Calculated properties

MgZnSe2 (P3m1); DFT (PBEsol); formation energy per atom: -0.92 eV/atom
Ta3W6NbMo2 (Immm); DFT (r2SCAN); formation energy per atom: -0.10 eV/atom
AgCaGe2Pt (I-4m2); DFT (r2SCAN); formation energy per atom: -0.53 eV/atom
CHfN3Zr3 (P4mm); AM05 (remark: doubtful: it includes the strain energy of another functional's geometry); formation energy per atom: -1.61 eV/atom
AlGe5Ni4Pt2 (I4/mmm); r²SCAN+rVV10; formation energy per atom: -0.11 eV/atom
AgPt2Sc (P4/mmm); PET-OMAD-S (machine-learned potential); formation energy per atom: -0.72 eV/atom
Al2AsGa2Sb3 (Pmm2); r²SCAN+SOC (remark: doubtful: it includes the strain energy of another functional's geometry); formation energy per atom: -0.29 eV/atom
C2MoSiW2 (Amm2); r²SCAN+SOC (remark: doubtful: it includes the strain energy of another functional's geometry); formation energy per atom: -0.01 eV/atom